{"compound": "Y2Ag2Te3Se", "space_group": "Cm", "method": "HSE06", "remark": "doubtful: it includes the strain energy of another functional's geometry", "excess enthalpy over a mechanical mixture of P-421m YAgSe₂ and P-421m YAgTe₂ [meV per atom]": 6.821}